Simulation summary

Li₆PSe₅Cl [F4̄3m] by SevenNet-0 (machine-learned potential) (remark: without LO-TO splitting) → maximum zone-center phonon frequency (no LO-TO splitting) 421 cm-1
Al₇P₄Sb₃ [R3m] by MACE-MPA-0 (machine-learned potential) (remark: without LO-TO splitting) → maximum zone-center phonon frequency (no LO-TO splitting) 425 cm-1